Crystal  Symmetry  Theory  Result
Cd3NiLu  Pm-3m, No. 221  GGA-PBE  ΔHf -0.16 eV/atom
Nb3HfSi4  Pm, No. 6  LAK  calculated electronic band gap 0.00 eV